Simulation summary

| Crystal | Space group | Case | Method | Remark | Result | measured |
|---|---|---|---|---|---|---|
| rhombohedral AgTlSe2 | R3m | - | GGA-PBEsol | - | theoretical band gap 0.00 eV | AgTlSe2 (phase not stated): band gap = 0.7 eV |
| tetragonal K2PtF4 | I4/mmm | - | WC | - | theoretical band gap 0.00 eV | - |
| monoclinic PdPtNi2Si4 | Pm | uniaxial strain ∥ [010]: +3% | r2SCAN meta-GGA | - | longest distance from Si to its first shell of neighbours 2.747 Å; mean transverse strain -1.133 % | - |
| orthorhombic Mg14SiBi | Amm2 | +1.5% (001) biaxial strain | GGA-PBE | - | longest distance from Mg to its first shell of neighbours 3.405 Å; strain normal to the (001) plane -1.048 % | - |
| orthorhombic FePtB2 | Amm2 | - | GGA-PBE | - | density of states within about 0.2 eV of the Fermi level 0.393 states/eV per atom; mean Fermi velocity 3.482 10⁵ m/s; spin polarisation near the Fermi level -13.14 %; largest spin moment on one atom 1.359 μB | - |
| W2Se3S | - | sheet, -1% biaxial strain in its plane | HSE06@PBE | - | electron affinity 3.19 eV | - |
| monoclinic AgH4InO4 | P2/m | - | DFT-LDA | doubtful: the gap is so narrow that the bands may be inverted | hole mass (harmonic mean over directions) 2.550 m_e | - |
| orthorhombic SrCoOS | Pmmm | - | revPBE | - | theoretical band gap 0.00 eV | - |
| monoclinic Zr6SiGeO16 | C2 | - | rigid-ion Morse (force field) | - | shear modulus (Hill average) 116.4 GPa; Young's modulus (Hill average) 301.6 GPa; Poisson's ratio (Hill average) 0.296; longitudinal speed of sound in a polycrystal 8.461 km/s; transverse speed of sound in a polycrystal 4.558 km/s; elastic Debye temperature 677.8 K | - |
| orthorhombic Al2TeO6 | Cmmm | - | PBEsol+D3 | - | electron effective mass 0.26 m_e | - |
| monoclinic ZrMoO5 | Pm | +0.5% (010) biaxial strain | GGA-PBE | - | theoretical band gap 0.88 eV | - |
| trigonal GaAlP2 | P3m1 | - | GFN1-xTB (tight binding) | - | volume 21.9 Å³/atom | - |